With r²SCAN, we obtain for BaPdIn2Ge in I4mm, no. 107 a ρ_calc of 7.25 g/cc, an energy relative to competing phases of -20 meV per atom, a crystal binding energy relative to isolated atoms of 3.62 eV/atom and a D(E_F) of 0.39 per eV per atom.
With r²SCAN+rVV10, we obtain for K16SnSi7Se8S16 in Cm, no. 8 a ρ_calc of 2.55 g/cc, an energy relative to competing phases of 15 meV per atom and a crystal binding energy relative to isolated atoms of 3.78 eV/atom.
With r²SCAN+rVV10, we obtain for NaBaSn in Pnma, no. 62 a ρ_calc of 4.28 g/cc, an energy relative to competing phases of 95 meV per atom, a crystal binding energy relative to isolated atoms of 2.76 eV/atom and a D(E_F) of 0.78 per eV per atom.
Calculations on NbNiAs in Pnma with r²SCAN yield a ρ_calc of 8.88 g/cc, an energy relative to competing phases of -18 meV per atom, a crystal binding energy relative to isolated atoms of 5.23 eV/atom and a D(E_F) of 0.15 per eV per atom.
With r²SCAN, we obtain for Ho6CoSb2 in P-62m a ρ_calc of 9.08 g/cc, an energy relative to competing phases of 24 meV per atom and a D(E_F) of 0.52 per eV per atom.
With rev-vdW-DF2, we obtain for BaCu2O2 in I41/amd, no. 141 a ρ_calc of 5.96 g/cc and an energy relative to competing phases of -32 meV per atom.
With PBEsol, we obtain for Y15CrAu16 in Fm-3m a ρ_calc of 10.69 g/cc, an energy relative to competing phases of 82 meV per atom and a D(E_F) of 0.60 per eV per atom.
With r²SCAN+U, we obtain for Ba8PbNi7F32 in P1, no. 1 a ρ_calc of 5.28 g/cc and an energy relative to competing phases of 28 meV per atom.
Calculations on Sm3BiO6 in R-3, no. 148 with r²SCAN+rVV10 yield a ρ_calc of 7.61 g/cc and an energy relative to competing phases of 54 meV per atom.
With r²SCAN, we obtain for CaGa2 in P63/mmc, no. 194 a ρ_calc of 4.74 g/cc, an energy relative to competing phases of -36 meV per atom, a crystal binding energy relative to isolated atoms of 3.19 eV/atom and a D(E_F) of 0.09 per eV per atom.
Experimentally, NaSbO3 (R-3) has a density of 4.95 g/cm³ (brizziite, calculated from X-ray cell). Calculations on ilmenite NaSbO3 in R-3 with r²SCAN yield a ρ_calc of 4.94 g/cc, an energy relative to competing phases of -86 meV per atom and a crystal binding energy relative to isolated atoms of 4.22 eV/atom.
Calculations on Sc4As3S in R-3m, no. 166 with r²SCAN+rVV10 yield a ρ_calc of 4.61 g/cc, an energy relative to competing phases of 12 meV per atom, a crystal binding energy relative to isolated atoms of 5.40 eV/atom and a D(E_F) of 0.24 per eV per atom.
Calculations on Pm2TlTe in Cmcm, no. 63 with r²SCAN+rVV10 yield a ρ_calc of 8.47 g/cc, an energy relative to competing phases of -2 meV per atom and a D(E_F) of 0.49 per eV per atom.
Experiment gives MnNb2O6 (Pbcn) a density of 5.316 g/cm³ (columbite, X-ray density). With r²SCAN, we obtain for columbite MnNb2O6 a ρ_calc of 5.32 g/cc, an energy relative to competing phases of -58 meV per atom and a crystal binding energy relative to isolated atoms of 6.44 eV/atom.
With rev-vdW-DF2, we obtain for TbCl2F in C2/c, no. 15 a ρ_calc of 5.02 g/cc and an energy relative to competing phases of 8 meV per atom.
With r²SCAN+rVV10, we obtain for Cu2CdSnTeSe3 in Cm, no. 8 a ρ_calc of 5.88 g/cc, an energy relative to competing phases of 21 meV per atom and a crystal binding energy relative to isolated atoms of 3.34 eV/atom.
With r²SCAN, we obtain for LuPtIn in P-62m a ρ_calc of 12.93 g/cc, an energy relative to competing phases of -59 meV per atom, a crystal binding energy relative to isolated atoms of 5.22 eV/atom and a D(E_F) of 0.67 per eV per atom.
With r²SCAN, we obtain for Ba24Te15SO72 in P3m1, no. 156 a ρ_calc of 6.24 g/cc, an energy relative to competing phases of 34 meV per atom and a crystal binding energy relative to isolated atoms of 4.74 eV/atom.
With r²SCAN, we obtain for Sm2W2C3 in C2/m a ρ_calc of 10.82 g/cc, an energy relative to competing phases of -33 meV per atom and a D(E_F) of 0.24 per eV per atom.
Calculations on cubic antiperovskite Ca3SbN with r²SCAN yield a ρ_calc of 3.73 g/cc, an energy relative to competing phases of -130 meV per atom and a crystal binding energy relative to isolated atoms of 4.02 eV/atom.
As measured, TeO2 (Pbca) has a density of 5.91 g/cm³ (orthorhombic, 273 K). With r²SCAN+D4, we obtain for tellurite (TeO2) a ρ_calc of 5.73 g/cc and an energy relative to competing phases of -59 meV per atom.
With r²SCAN+rVV10, we obtain for Na3ScBr6 in P-31c, no. 163 a ρ_calc of 3.40 g/cc, an energy relative to competing phases of 13 meV per atom and a crystal binding energy relative to isolated atoms of 3.50 eV/atom.
Calculations on RhW7S16 in Amm2, no. 38 (spin-unpolarized) with HSE06+D3 yield a ρ_calc of 7.81 g/cc.
With r²SCAN, we obtain for Ti24Ga8C16O in P-6m2 (no spin) a ρ_calc of 5.28 g/cc, a crystal binding energy relative to isolated atoms of 6.26 eV/atom and a D(E_F) of 0.295 per eV per atom.